crystal, space group, case, method, electron work function [eV]
MoTiN2(10-13) surface, No. 194, -, DFT (r2SCAN), 3.60
Zn2Pd5(110) surface, No. 139, -, DFT (LDA), 5.31
InRh2Sc(0001) surface, No. 194, -, DFT (r2SCAN), 3.24
Na2In3Ge3, P63cm, (10-10) surface, DFT (r2SCAN), 3.85